near-interface oxygen vacancy in a-HfO$_{2}$/a-InGaZn$_{4}$O$_{7}$, d$_{int}$ = 6.7 Å (in a-InGaZn$_{4}$O$_{7}$, from interface #1) | HISS (remark: one site in one model; shallow levels aren't counted; a lower structure may be missing) | stable charge across the gap of amorphous InGaZn4O7 2 e
Ga on Al's site near the interface of amorphous Al2O3 on amorphous InGaZn4O7, 0.9 Å into the amorphous Al2O3 from interface 1, at a site bonded to 4 O | r2SCAN meta-GGA (remark: one site in one model; shallow levels aren't counted) | stable charge across the gap of amorphous InGaZn4O7 0.00 e